First-principles data

PbTiAs2O8 [C2/m], +4.5% biaxial strain in the (010) plane / vdW-DF2 (remark: doubtful) / directionally averaged hole effective mass (harmonic mean) 2.215 m₀